Computed values

HoCuPb (space group P6₃mc, hexagonal), hole-type charge carriers by r²SCAN+SOC (remark: The undoped crystal's own electrons and holes change the coefficient by 10 μV/K or more up to 10²⁰ per cm³ at 300 K, up to 10²⁰ at 600 K and up to 10²¹ at 900 K, and the second set's often at heavier doping and lower temperature too. Those values, of which some even have their sign reversed, hang on the overlap, and on giving electrons and holes the same relaxation time. r2SCAN can close a real gap. In the DFT code and without spin-orbit coupling, HSE06 gives these bands no gap) → Seebeck coefficient at 900 K (doping 1e+18 per cm³) -34 μV/K, Seebeck coefficient at 900 K (doping 1e+19 per cm³) -34 μV/K, Seebeck coefficient at 900 K (doping 1e+20 per cm³) -32 μV/K, Seebeck coefficient at 900 K (doping 1e+21 per cm³) 10 μV/K
Sc₂S₃ (scandium(III) sulfide) (space group C2/c, monoclinic), at 300 K by DFT (r2SCAN) → lattice thermal conductivity (a) 4.9 W/(m K), lattice thermal conductivity (b) 4.9 W/(m K), lattice thermal conductivity (c) 6.0 W/(m K)
ScInSe3 (space group Cmc21) by r²SCAN+rVV10 → energy above hull 62 meV/atom, cohesive energy 4.26 eV/atom, density 5.16 g/cm³
RbSbS₂ (space group P1̄, triclinic), electron transport by HSE06+SOC → Seebeck coefficient at 900 K (doping 1e+18 per cm³) -739 μV/K, Seebeck coefficient at 900 K (doping 1e+19 per cm³) -540 μV/K, Seebeck coefficient at 900 K (doping 1e+20 per cm³) -342 μV/K, Seebeck coefficient at 900 K (doping 1e+21 per cm³) -144 μV/K